compound, symmetry, case, method, formation energy [eV]
Ga₆PAs₂Sb₃, P3m1, "neutral Sb antisite on the As site (site 1 of 2), supercell size: 36 atoms, reference: pure elements", PBEsol, 0.33